DFT results

We ran LAK on r2SCAN geometries on a Ga atom (bonded to 4 O; 3.89 Å from the defect) at interstitial H (charge -1; as a hydroxyl; nearest metals Zn at 2.2 Å, Zn at 2.3 Å, In at 2.5 Å, Zn at 2.7 Å and Zn at 2.9 Å) in amorphous In-Ga-Zn oxide (In:Ga:Zn = 1:1:4) (remark: such values missed their lab check; a learned potential made the glass; metals trap two of the electrons, and in HSE06 such forms are almost never as stable as charge +1; includes a lasting rearrangement of the glass) and found that its nuclear quadrupole coupling constant C_Q of ⁷¹Ga is 14.6 MHz.